Calculated properties

Compound & Symmetry & System & Method & Remark & Binding energy of the loosest Na atom [eV] & Voltage for the loosest Na atom [V] & Volume that the loosest Na atom takes up [Å³] & Change of the cell's net moment with one Na atom removed [μB] \\
\hline
Mo$_4$TbCaNa$_3$O$_{16}$ & P$\bar{1}$, no. 2 & element: Na & DFT (r2SCAN) & 4f moments left out & 5.78 & 5.78 & -0.3 & 1 \\
Mo8PaTbNa8O32 & I-4, no. 82 & element: Na & DFT (r2SCAN) & 4f moments left out & 5.93 & 5.93 & -9.7 & 1 \\